Computed values

La1 S8 Ti4 [R-3m, rhombohedral]
functional: DFT-r2SCAN
ρλ product along the least favorable axis: 235 ×10⁻¹⁶ Ω m²
transport spin polarization: 0.0 %

Ir1 La3 Si2 [Pnma, orthorhombic]
functional: DFT-r2SCAN
ρλ product along the least favorable axis: 123 ×10⁻¹⁶ Ω m²

Pt7SnGe2 [I4/mmm]
functional: DFT-r2SCAN
ρλ product along the least favorable axis: 19.2 ×10⁻¹⁶ Ω m²

Au2 Bi4 La1 Y1 [P4mm, tetragonal]
functional: r²SCAN+rVV10
ρλ product along the least favorable axis: 35.1 ×10⁻¹⁶ Ω m²